DFT results

We ran scalar-relativistic r2SCAN on an isolated pair of neutral Rh and Ag atoms (lowest electronic state found, classical scattering by the repulsive part of the potential, Rh striking Ag at rest, by laboratory energy) (remark: not checked against measurements) and found that its stopping cross section due to elastic nuclear collisions at 195 eV is 485 eV Å², its stopping cross section due to elastic nuclear collisions at 586 eV is 935 eV Å², its stopping cross section due to elastic nuclear collisions at 1954 eV is 1790 eV Å² and its stopping cross section due to elastic nuclear collisions at 5862 eV is 2980 eV Å².